According to r²SCAN, WTaAl₁₀ (No. 149) has a D_calc of 5.665 g/cm^3, an average nearest-neighbor distance of 2.752 angstrom, a unit-cell edge length a of 4.910 angstrom, a c of 8.908 angstrom and a Ta-site bond length averaged over the 12 nearest neighbours of 2.809 angstrom. According to HSE06, WV₃N₄ (No. 25) (fixed WMo₃N₄ cell) has a DOS near EF (about ±0.2 eV) of 0.254 states/eV per atom. At the r²SCAN level, Cr₈N (No. 225) shows a lowest q = 0 optical phonon frequency ν_opt (minus sign if imaginary) of 18.72 cm^-1. At the PBEsol level, GaSc2AlN4 (Pmmm) shows an E_form of -1.28 eV/atom.